At the DFT-HSE06 level, V_O-C_O in hafnium oxide in Pca2₁, no. 29 (charge +3, spin 1/2, on the O site with 3 Hf at a mean 2.10 Å and the O site with 4 Hf at a mean 2.18 Å, about C1 symmetry, nucleus: O with 3 Hf at 2.03 to 2.14 Å, 2.66 Å from the atom with the most spin) (remark: the electron may be partly the host's own) shows a net p-electron spin within the atom's projector augmented-wave sphere of 0.024 electrons.